DFT results

Crystal, Case, Functional, Remark, Result
W(110) (clean surface), "ordered monolayer of the amine C8H19N (R-NH2 → RNH2*, R = octyl)", rev-vdW-DF2, this kind of calculation missed its lab check, "energetically most favorable coverage on a per-molecule basis (out of 3.54, 4.04 and 4.72) 3.54 molecules/nm²"
Cu(111) (clean surface), "ordered monolayer of the carboxylic acid C7H5F9O2 (R-COOH → RCOO* + ½ H2, R = 1H,1H,2H,2H-perfluorohexyl)", BEEF-vdW on rev-vdW-DF2 geometries, this kind of calculation missed its lab check, "energetically most favorable coverage on a per-molecule basis (out of 2.6, 3.04 and 3.64) 3.64 molecules/nm²"